Calculated properties

| Crystal | Space group | System | Functional | Lowest zone-centre optic mode frequency (negative when imaginary) [cm-1] |
|---|---|---|---|---|
| ZnInNO | Pmc2$_{1}$, #26 | - | PBEsol+U+D4 | 75.65 |
| hafnium copper phosphide HfCuP | P$\bar{6}$m2, #187 | - | HSE06 hybrid DFT | 110.8 |
| Ga$_{2}$AlPSb$_{2}$ | P3m1, #156 | (10$\bar{1}$0)-plane biaxial strain: +2% | GGA-PBEsol | 44.07 |
| HfVSe$_{2}$Te$_{2}$ | P$\bar{3}$m1, #164 | - | r2SCAN+D3(BJ) | 28.55 |